DFT results

1. Fe4Pt4Ni5 intermetallic (P-1), cobalt substituting for nickel (Co_Ni) (next to 4 Fe and 8 Ni), substituted fraction x = 1/10: DFT-r2SCAN (remark: doubtful: it includes the strain energy of another functional's geometry) energy of substitution 0.1 eV
2. Sc6InGa intermetallic (P4/mmm), tin substituting for gallium (Sn_Ga), substituted fraction x = 1/4: DFT-HSE06 (remark: doubtful: it includes the strain energy of another functional's geometry) energy of substitution -0.4 eV
3. zinc tantalum oxide Zn3Ta2O8 (C2/c), sulfur substituting for oxygen (S_O) (site 4 of 4), substituted fraction x = 1/16: mBEEF (remark: doubtful: it includes the strain energy of another functional's geometry) energy of substitution 3.1 eV
4. scandium gallium aluminum nitride ScGa2Al3N6 (P3m1), sulfur substituting for nitrogen (S_N) (site 4 of 6), substituted fraction x = 1/18: DFT-PBEsol energy of substitution 2.6 eV
5. calcium nickel aluminum silicide Ca2Ni3AlSi4 (P-4m2), mercury substituting for aluminum (Hg_Al), substituted fraction x = 1/4: DFT-HSE06 (remark: doubtful: it includes the strain energy of another functional's geometry) energy of substitution 1.2 eV
6. iron aluminum silicide Fe2Al3Si (Fd-3m), arsenic substituting for aluminum (As_Al), substituted fraction x = 1/12: r²SCAN+rVV10 energy of substitution 1.3 eV
7. Fr3Bi intermetallic (Fm-3m), tellurium substituting for bismuth (Te_Bi), substituted fraction x = 1/8: DFT-PBEsol energy of substitution -1.1 eV
8. ScRuAl5 intermetallic (P4/mmm), platinum substituting for ruthenium (Pt_Ru), substituted fraction x = 1/4: DFT (LDA) (remark: doubtful: it includes the strain energy of another functional's geometry) energy of substitution -1.0 eV
9. manganese iron silicide MnFeSi2 (P4/mmm), zinc substituting for iron (Zn_Fe), substituted fraction x = 1/8: PET-OMat-S (machine-learned potential) energy of substitution 2.3 eV
10. copper indium antimonide Cu4InSb (F-43m), cadmium substituting for antimony (Cd_Sb), substituted fraction x = 1/4: PET-MAD-S 1.6+D3(BJ) (machine-learned potential) energy of substitution -0.9 eV
11. silver aluminum sulfide AgAlS2 (Pna21), selenium substituting for sulfur (Se_S) (site 2 of 2), substituted fraction x = 1/16: DFT-r2SCAN energy of substitution 0.4 eV
12. PdNi4AlP (P4/mmm), Ga substituting for Al, 1 in 4: DFT-PBEsol energy of substitution 0.6 eV